At the r2SCAN+rVV10 level, K2ReOBr5 (I4mm) shows an electron DOS effective mass of 8.4 m_0, a 300 K effective density of conduction-band states N_C of 6.1e+20 cm⁻³, an energy separation to the next conduction band of 0.00 eV, a hole effective mass m_p* of 2.1 m_0, a m*_DOS,h of 5.4 m_0 and an effective density of states at the valence band edge at 300 K of 3.1e+20 cm⁻³.
According to r2SCAN, Na2B2S5 (#62) has an electron DOS effective mass of 4.9 m_0, a 300 K effective density of conduction-band states N_C of 2.8e+20 cm⁻³, an energy separation to the next conduction band of 0.00 eV, a hole effective mass m_p* of 3.3 m_0, a m*_DOS,h of 6.7 m_0 and an effective density of states at the valence band edge at 300 K of 4.4e+20 cm⁻³.
According to r2SCAN, Sr2CdZrS5 (#36) has an electron DOS effective mass of 1.3 m_0, a 300 K effective density of conduction-band states N_C of 3.9e+19 cm⁻³, an energy separation to the next conduction band of 0.11 eV, a hole effective mass m_p* of 1.0 m_0, a m*_DOS,h of 1.1 m_0 and an effective density of states at the valence band edge at 300 K of 3e+19 cm⁻³.
According to r2SCAN+U, FrMn(SeO4)2 (C2/m) has an electron DOS effective mass of 7.9 m_0, a 300 K effective density of conduction-band states N_C of 5.6e+20 cm⁻³, an energy of the next same-spin conduction band above the lowest conduction band of 2.31 eV, a hole effective mass m_p* of 11 m_0, a m*_DOS,h of 13 m_0 and an effective density of states at the valence band edge at 300 K of 1.1e+21 cm⁻³.